Q: What does HSE06 give for ordered In0.5Al0.5Te (I4/mcm)?
A: The theoretical lowest direct bandgap is 0.38 eV.

Q: What does HSE06 give for ZnCo2S4 (Pnma)?
A: The theoretical lowest direct bandgap is 0.66 eV.

Task: estimate the r2SCANh result for La2Ac2N2Te3 (C2/m).
Answer: theoretical lowest direct bandgap 2.10 eV and density 6.90 g/cm3

Task: estimate the HSE06 result for HgSnF6 (R-3).
Answer: theoretical lowest direct bandgap 4.51 eV

Q: What does HSE06 give for CaCN2 (R-3m)?
A: The theoretical lowest direct bandgap is 5.59 eV, the density is 2.28 g/cm3 and the energy relative to competing phases is -430 meV/atom.
When CaCN2 (R-3m) is measured, the density is 2.29 g/cm³ (trigonal, 293 K).

Task: estimate the HSE06 result for RbK2VO4 (Cc).
Answer: theoretical lowest direct bandgap 5.58 eV

Q: What does PBE0 give for BaWO4 (P4/nbm)?
A: The theoretical lowest direct bandgap is 6.41 eV, the density is 6.29 g/cm3 and the energy relative to competing phases is 45 meV/atom.
As measured, BaWO4 (tetragonal, I41/a) has a density of 6.35 g/cm³.

Task: estimate the HSE06 result for Ba2AsI2 (C2/m).
Answer: theoretical lowest direct bandgap 1.45 eV

Q: What does r2SCAN+U give for LuVO3 (Pnma)?
A: The theoretical lowest direct bandgap is 1.05 eV.

Task: estimate the HSE06 result for RbIO4 (I41/a).
Answer: theoretical lowest direct bandgap 4.58 eV

Task: estimate the r2SCAN+U result for RbMnClF4 (P4/mmm).
Answer: theoretical lowest direct bandgap 1.11 eV

Q: What does HSE06 give for K2BeS2 (Ibam)?
A: The theoretical lowest direct bandgap is 4.47 eV, the density is 2.12 g/cm3 and the energy relative to competing phases is -41 meV/atom.

Task: estimate the HSE06 result for Li3ScCl6 (C2/m).
Answer: theoretical lowest direct bandgap 5.36 eV

Q: What does HSE06 give for Ag2BiTaO6 (R-3)?
A: The theoretical lowest direct bandgap is 1.64 eV.

Q: What does HSE06 give for Li47N11Te7 (Cm)?
A: The theoretical lowest direct bandgap is 3.19 eV.

Q: What does r2SCAN+D4 give for C6H8S3 (C2)?
A: The theoretical lowest direct bandgap is 3.41 eV.

Task: estimate the HSE06 result for NaLiSe (Pnma).
Answer: theoretical lowest direct bandgap 3.50 eV

Task: estimate the HSE06+D3 result for Pb3Hf2O7 (I4/mmm).
Answer: theoretical lowest direct bandgap 3.04 eV, density 10.36 g/cm3 and energy relative to competing phases 105 meV/atom

Q: What does HSE06 give for CdV2O2Cl4 (P21/c)?
A: The theoretical lowest direct bandgap is 3.14 eV.

Task: estimate the HSE06 result for BaB2O3F2 (P321).
Answer: theoretical lowest direct bandgap 8.80 eV, density 4.66 g/cm3 and energy relative to competing phases 52 meV/atom

Q: What does r²SCAN give for (NH4)2NaCrF6 (Fm-3m)?
A: The theoretical lowest direct bandgap is 3.63 eV.

Task: estimate the HSE06 result for Be(N3)2 (I-42d).
Answer: theoretical lowest direct bandgap 5.80 eV

Q: What does r2SCAN+U give for CdFeF4 (Pmn21)?
A: The theoretical lowest direct bandgap is 1.54 eV.

Q: What does HSE06 give for Mg2ZrBr6 (R3m)?
A: The theoretical lowest direct bandgap is 1.77 eV.